Simulation summary

AlCu (Pm-3m, No. 221), +2.4% biaxial strain in the (001) plane, other dimensions held | HISS (remark: doubtful) | strain energy: 10.17 meV per atom
tetragonal barium molybdate(VI), -0.75% biaxial strain in the (001) plane | r2SCAN | strain energy: 0.645 meV per atom | ⟨σ∥⟩ (tension positive): -0.827 GPa
As2Ga4InSb3 (Imm2, No. 44), +2% biaxial strain in the (001) plane | MACE-MPA-0+D3(BJ) (machine-learned potential) | strain energy: 4.032 meV per atom | ⟨σ∥⟩ (tension positive): 1.151 GPa
F6NaRb2Tl (R-3, No. 148), -2.25% biaxial strain in the (0001) plane, other dimensions held | LDA | strain energy: 6.107 meV per atom | ⟨σ∥⟩ (tension positive): -2.899 GPa
C2GeSi4Sn5 (Cm, No. 8), -2% biaxial strain in the (001) plane | PBEsol | strain energy: 9.879 meV per atom | ⟨σ∥⟩ (tension positive): -3.826 GPa
ditin trioxide (Sn2O3) (C2/m, No. 12), +1% biaxial strain in the (001) plane | r2SCAN+D3(BJ) | strain energy: 1.200 meV per atom | ⟨σ∥⟩ (tension positive): 1.206 GPa
CaGaAlSe2S2 (P21), +1.6% biaxial strain in the (010) plane, other dimensions held | r2SCAN+D3(BJ)-ATM | strain energy: 4.944 meV per atom | ⟨σ∥⟩ (tension positive): 1.965 GPa
SrAlF6 (Fm-3m), +3.6% biaxial strain in the (001) plane | PET-MAD-S 1.6 (machine-learned potential) | strain energy: 18.63 meV per atom | ⟨σ∥⟩ (tension positive): 4.050 GPa
Ag2K2S4Th (C2/m, No. 12), +1.6% uniaxial strain along [100] | r2SCAN | strain energy: 1.417 meV per atom | σ_uniaxial (tensile > 0): 1.119 GPa
magnesium carbodiimide (MgCN2) (R-3m, No. 166), -3% uniaxial strain along [11-20] | LDA | strain energy: 3.591 meV per atom | σ_uniaxial (tensile > 0): -4.356 GPa
C2CuNa (P4/mmm, No. 123), +2% biaxial strain in the (110) plane | PBEsol | strain energy: 10.03 meV per atom | ⟨σ∥⟩ (tension positive): 4.506 GPa
rhombohedral antimony tritelluride, +2.4% shear strain between [11-20] and [0001] | BEEF-vdW | strain energy: 0.889 meV per atom | shear component of the stress tensor: 0.337 GPa
CSi2Sn (Fmm2, No. 42), +3.6% biaxial strain in the (001) plane, other dimensions held | PBEsol | strain energy: 32.61 meV per atom | ⟨σ∥⟩ (tension positive): 7.401 GPa
Cl3InK (R3, No. 146), +1% biaxial strain in the (0001) plane, other dimensions held | PET-OMAD-S (machine-learned potential) | strain energy: 0.943 meV per atom | ⟨σ∥⟩ (tension positive): 0.473 GPa
AlGaPSb (Pmm2, No. 25), +3% biaxial strain in the (010) plane, other dimensions held | MS0 | strain energy: 25.55 meV per atom | ⟨σ∥⟩ (tension positive): 4.397 GPa
beta-Ga2O3 (C2/m), -3% biaxial strain in the (001) plane | GFN1-xTB (tight binding) | strain energy: 16.34 meV per atom | ⟨σ∥⟩ (tension positive): -8.063 GPa
SnSi3 (Pmmn), -2.25% biaxial strain in the (010) plane | PBEsol | strain energy: 12.03 meV per atom | ⟨σ∥⟩ (tension positive): -3.467 GPa
zinc telluride (ZnTe) (P6422, No. 181), +0.75% uniaxial strain along [0001] | PET-MAD-S 1.6 (machine-learned potential) | strain energy: 0.326 meV per atom | σ_uniaxial (tensile > 0): 0.538 GPa
AlAs2B (Pmm2, No. 25), +1.5% biaxial strain in the (001) plane | r2SCAN | strain energy: 4.468 meV per atom | ⟨σ∥⟩ (tension positive): 2.601 GPa
Rh9Ta2Zr (P-3m1, No. 164), +2% uniaxial strain along [11-20] | PET-OMat-S (machine-learned potential) | strain energy: 6.283 meV per atom | σ_uniaxial (tensile > 0): 6.510 GPa
CdCl6RhTl (P312, No. 149), +1% biaxial strain in the (10-10) plane, other dimensions held | PBEsol | strain energy: 0.787 meV per atom | ⟨σ∥⟩ (tension positive): 0.447 GPa
LaO4Sr (Cm, No. 8), +2.25% biaxial strain in the (100) plane | SOGGA | strain energy: 3.821 meV per atom | ⟨σ∥⟩ (tension positive): 1.807 GPa
diamond (carbon), +1.5% shear strain between [110] and [001] | PET-OMAD-S (machine-learned potential) | strain energy: 2.052 meV per atom | shear component of the stress tensor: 7.899 GPa
AlGa3Mg2O8 (R3m, No. 160), -1.5% biaxial strain in the (0001) plane | r2SCAN | strain energy: 5.981 meV per atom | ⟨σ∥⟩ (tension positive): -6.487 GPa